First-principles data

Calculations on monoclinic WAlO4 (space group C2/m, no. 12) ((001) plane strained biaxially by +1%) with PBEsol yield a theoretical smallest direct gap of 1.141 eV.
Calculations on Li3PSe4 (space group Pmn21) (at 3 GPa) with LMBJ yield a theoretical smallest direct gap of 2.741 eV.
With HSE06, we obtain for rhombohedral CdSnS2 (space group R-3m, no. 166) (same cell size and shape as PbSnS2) a theoretical smallest direct gap of 0.971 eV.
With DSH, we obtain for Na2InGaH4 (space group Amm2) (+2.4% uniaxial strain along [001]) a theoretical smallest direct gap of 1.848 eV.
With mTASK, we obtain for SrCaAgP (space group F-43m) a theoretical smallest direct gap of 1.009 eV.
Calculations on monoclinic SrScCuTe3 (space group P21/m, no. 11) with r²SCAN+rVV10 yield a theoretical smallest direct gap of 0.363 eV.
Calculations on MgZn2STeSe (space group C2) with RS-DDH yield a theoretical smallest direct gap of 2.618 eV.
Calculations on SrMg2SbBi (space group P3m1) with PBEsol0 yield a theoretical smallest direct gap of 2.107 eV.